Computed values

Task: estimate the optB88-vdW//rev-vdW-DF2 result for the formation of dmap* and SiCl2* from SiCl2OCH(CH2N(CH3)2)(CH3)* on the NiSi(111) surface terminated by Ni and Si (dmap: 1-dimethylamino-2-propoxide) (remark: not checked against measurements).
Answer: reaction energy (each species adsorbed separately) -0.30 eV

Q: What does HSE06 give for Be-doped wurtzite GaN with 12.5% cation substitution and compensating N vacancies on 4.17% of N sites (σ = 0, monodomain, single SQS configuration, Ga42Be6N46) (remark: not checked against measurements)?
A: The elastic constant C11 is 336 GPa, the elastic constant C12 is 124 GPa, the elastic constant C13 is 92 GPa, the elastic constant C33 is 368 GPa and the elastic constant C44 is 91 GPa.

Q: What does r2SCAN ΔSCF on HSE06 geometries give for the mean line of the regular O atoms inside the amorphous SiO2 in a stack of SiO2 on Si(001) (model 2) (remark: one small model of the interface)?
A: The core-level O 1s binding energy (from the valence band maximum of Si, calibrated to one measured line) is 532.57 eV.

Task: estimate the r2SCAN result for the Σ5 (310)[001] symmetric tilt grain boundary in fcc Cu (tension ⊥ GB, T = 0 K, fixed lateral cell, 40-site bicrystal, min. width 3.6 Å, GB–GB distance 12 Å, E_cut 450 eV, ε vs. clean bicrystal length, tension > 0).
Answer: normal stress (at 0% strain) 1.0 GPa, normal stress (at 3% strain) 5.9 GPa, normal stress (at 6% strain) 10.0 GPa, normal stress (at 9% strain) 12.5 GPa, normal stress (at 12% strain) 15.1 GPa and normal stress (at 15% strain) 17.3 GPa

Task: estimate the LAK ΔSCF on r2SCAN geometries result for an Al atom (bonded to 4 O at 1.69 to 1.81 Å; 5.4 Å into the amorphous Al2O3 from the electrode's outer plane) in a stack of sandwich of non-crystalline Al2O3 between tungsten (110) slabs enriched in oxygen by 6.2 atoms per nm² (remark: atoms' shifts narrowly missed their lab check; one small model of the interface; the stack has a lower, rebuilt form; the shift's zero is unsure by a few tenths of an eV; the frozen core made Al's shifts 12% off in test molecules).
Answer: core-level Al 2p binding-energy shift (relative to the mean line 3 to 5.5 Å from the metal in the amorphous Al2O3) -0.52 eV

Q: What does RPBE ΔSCF on r2SCAN+rVV10 geometries give for an O atom (bonded to 2 H, and to Si of the surface) of intact adsorbed H2O on bare CoSi2(111), ending in a Si-Co-Si trilayer (coverage 0.91 per nm²) (remark: its lab check passed, but had no case like this)?
A: The core-level O 1s binding energy (from the Fermi level, calibrated to one measured line) is 534.02 eV.

Q: What does LAK ΔSCF on r2SCAN geometries give for a metal with a share of the trapped electrons at an O vacancy holding one H (charge -1; with two electrons trapped on metals) in amorphous In-Zn oxide (In:Zn = 2:1) (remark: not checked against measurements; a learned potential made the glass; most sites may ionize in a larger cell; some sites aren't minima in HSE06; most sites include a lasting rearrangement of the glass; most sites are probably less stable than at charge +1)?
A: The scatter (1σ) of the core-level In 3d binding-energy shift (over 4 sites where that is In) is 0.12 eV.

Q: What does r2SCAN-D4/SMD//B3LYP-D4 give for the aqueous oxidation of the Si-H bond of Si(NH2)3-H (a cluster model of hydrogen-rich nitride or polysilazane) by peracetic acid (microsolvated by 3 additional H2O, c(etchant) = 1 mol/L, oxidation in multiple steps) (remark: this method missed its lab check)?
A: The Gibbs energy of the reactant complex relative to the separated reactants (25 °C) is 6.0 kJ/mol, the Gibbs energy of the intermediate relative to the separated reactants (adduct, 25 °C) is -31.6 kJ/mol, the Gibbs energy of the second transition state relative to the separated reactants (H-O forms, Si-H breaks and O-O breaks, 25 °C) is -20.6 kJ/mol and the Gibbs energy of the product complex relative to the separated reactants (25 °C) is -519.6 kJ/mol.